{"formula": "InGa7O11F2", "sg": "C2/m", "xc": "r²SCAN", "net magnetic moment [μB per atom]": 0.00}
{"formula": "C8GeSi7", "sg": "P63mc", "xc": "HSE06+D3", "net magnetic moment [μB per atom]": 0.00}
{"formula": "As8SbSi2Te6Y", "sg": "P-1", "xc": "r²SCAN", "net magnetic moment [μB per atom]": 0.00}
{"formula": "CuF8Nb", "sg": "P-1", "xc": "r2SCAN+rVV10", "net magnetic moment [μB per atom]": 0.00}
{"formula": "STi", "sg": "P-6m2", "xc": "r²SCAN", "net magnetic moment [μB per atom]": 0.00}
{"formula": "NbO6Re", "sg": "P-1", "xc": "r2SCAN+rVV10", "net magnetic moment [μB per atom]": 0.00}
{"formula": "C6Mo2Sb2Ti7", "sg": "C2/m", "xc": "r²SCAN", "net magnetic moment [μB per atom]": 0.00}
{"formula": "InNdNi", "sg": "P-62m", "xc": "r²SCAN", "remark": "4f moments left out", "net magnetic moment [μB per atom]": 0.00, "lab value": "saturation moment per atom = 0.533 μB (Fe2P type, printed per rare-earth atom)"}
{"formula": "Zn16ReP7N24", "sg": "P1", "xc": "r2SCANh", "remark": "the magnetic order is undecided", "net magnetic moment [μB per atom]": 0.04}
{"formula": "Al3O6V", "sg": "P2/c", "xc": "r2SCAN+U", "net magnetic moment [μB per atom]": 0.00}
{"formula": "Dy2Ge6Ni", "sg": "Cmce", "xc": "r²SCAN", "remark": "4f moments left out", "net magnetic moment [μB per atom]": 0.00}
{"formula": "Pt8V", "sg": "I4/mmm", "xc": "r²SCAN", "remark": "the magnetic order is undecided", "net magnetic moment [μB per atom]": 0.02}
{"formula": "Cd5GeMg12Se30Zn12", "sg": "Cm", "xc": "HSEsol", "net magnetic moment [μB per atom]": 0.00}
{"formula": "F8OV2", "sg": "Cc", "xc": "r2SCAN+U+rVV10", "net magnetic moment [μB per atom]": 0.00}
{"formula": "sodalite-type Al6Ca4O13", "xc": "PBEsol", "net magnetic moment [μB per atom]": 0.00}
{"formula": "CoMoSi", "sg": "P-62m", "xc": "r²SCAN", "net magnetic moment [μB per atom]": 0.52}
{"formula": "LuS3Se10Te23V18", "sg": "Pm", "xc": "r²SCAN", "net magnetic moment [μB per atom]": 0.46}
{"formula": "CsRbTe4Tl2", "sg": "I422", "xc": "r2SCAN+rVV10", "net magnetic moment [μB per atom]": 0.00}
{"formula": "AmN", "sg": "Fm-3m", "xc": "r²SCAN", "net magnetic moment [μB per atom]": 3.00}
{"formula": "Hf2N2Te", "sg": "Immm", "xc": "HSE06", "net magnetic moment [μB per atom]": 0.00}
{"formula": "HfO8Ti3", "sg": "Cm", "xc": "r2SCAN+rVV10", "net magnetic moment [μB per atom]": 0.00}
{"formula": "Mn3O10TeZn", "sg": "P42nm", "xc": "r2SCAN+U", "net magnetic moment [μB per atom]": 0.00}
{"formula": "calcite-type CO3Sr", "xc": "HSE06", "net magnetic moment [μB per atom]": 0.00}
{"formula": "MnN8ThU3", "sg": "I4mm", "xc": "r²SCAN", "net magnetic moment [μB per atom]": 0.00}
{"formula": "Li3N2Y", "sg": "Ia-3", "xc": "HSE06", "net magnetic moment [μB per atom]": 0.00}
{"formula": "Ba2O6TcY", "sg": "Fm-3m", "xc": "r²SCAN", "net magnetic moment [μB per atom]": 0.20}
{"formula": "Zr2N2Te", "sg": "P63/mmc", "xc": "r²SCAN", "net magnetic moment [μB per atom]": 0.00}
{"formula": "Ag7Hg3LiSe8Sn4TcTe8", "sg": "P1", "xc": "r2SCAN+rVV10", "net magnetic moment [μB per atom]": 0.00}
{"formula": "Sr4Sb2O", "sg": "I4mm", "xc": "r²SCAN", "net magnetic moment [μB per atom]": 0.00}
{"formula": "W2Co3Si", "sg": "P63/mmc", "xc": "r²SCAN", "remark": "the magnetic order is undecided", "net magnetic moment [μB per atom]": 0.14}
{"formula": "ScZr5ZnSb", "sg": "Immm", "xc": "r2SCAN+rVV10", "net magnetic moment [μB per atom]": 0.00}
{"formula": "Al12AsIO24Sr8", "sg": "P-43m", "xc": "r²SCAN", "net magnetic moment [μB per atom]": 0.00}